We ran ωB97X-D3(BJ) on the NbI5·(CH3)2NNH2 adduct preceding gas-phase protolysis to Nb(CH3N(CH3)NH)I4 and HI (singlet state) and found that its H-I bond distance (bond that forms during the reaction) is 3.06 Å and its hydrogen-iodine bond order from Mayer analysis for the bond that the reaction forms is 0.00.